We ran DD-r2SCAN on C on O's site next to interstitial H in monoclinic HfO2 (P21/c) (on the O site with 3 Hf neighbours at a mean 2.08 Å, net spin 0 μB at charge +3 and 1 μB at charge +2, in a metastable form at charge +3) (remark: it has rearranged away from the named sites; one charge is never the lowest (negative U); one vibration describes it poorly; from an extrapolated curve; such values missed their lab check) and found that its mean number of phonons emitted (Huang–Rhys factor) on relaxing in charge state +2 from the charge +3 geometry is 100. We ran HSE on the point defect Cd_{Si} in β-silicon nitride (net spin 1 μB at charge +1 and 2 μB at charge 0) (remark: the spin is unsure; a lower electronic state was found; one vibration describes it poorly; such values missed their lab check) and found that its mean number of phonons emitted (Huang–Rhys factor) on relaxing in charge state +1 from the charge 0 geometry is 6.4, its energy of the effective phonon mode at charge +1, 1D configuration coordinate for the +1/0 transition is 82 meV, its mean number of phonons emitted (Huang–Rhys factor) on relaxing in charge state 0 from the charge +1 geometry is 110, its energy of the effective phonon mode at charge 0, 1D configuration coordinate for the +1/0 transition is 33 meV and its spectral width of the emission at T = 0 K (e⁻ capture, initial q = +1) is 0.80 eV. When the point defect Se_{O} in α-quartz silica (P3221) (net spin 1 μB at charge -1 and 0 μB at charge -2, in a metastable form at charge -2) is calculated with HISS (remark: one charge is never the lowest (negative U); it has rearranged away from the named sites; one vibration describes it poorly; such values missed their lab check), the mean number of phonons emitted (Huang–Rhys factor) on relaxing in charge state -1 from the charge -2 geometry is 140, the energy of the effective phonon mode at charge -1, 1D configuration coordinate for the -1/-2 transition is 21 meV, the mean number of phonons emitted (Huang–Rhys factor) on relaxing in charge state -2 from the charge -1 geometry is 75, the energy of the effective phonon mode at charge -2, 1D configuration coordinate for the -1/-2 transition is 22 meV and the emission bandwidth at 0 K for hole capture by a center of charge -2 is 0.51 eV.